Calculated properties

We ran GGA-PBEsol on substitutional Mo on the Al sublattice at the (211) twin boundary in θ-CuAl₂ (one solute atom per 0.74 nm²) (remark: not checked against measurements) and found that its minimum segregation energy over all sites, relative to a substitutional site in bulk CuAl₂ (negative if bound) is -0.87 eV.
We ran r²SCAN on Co substituting for Cu at the coincidence interface of Al-terminated θ-CuAl2(001) with Ta-terminated WC-type TaN(0001) (substituting on the most compressed Cu site, one solute atom per 1.08 nm², matched at 3:15 surface cells, rotated by 15°, TaN strained by 0.1% and -3.7%) (remark: not checked against measurements; an idealized interface, with no sites tried inside the TaN) and found that its energy change on moving the solute from a substitutional site in bulk CuAl₂ to the segregation site is 0.14 eV.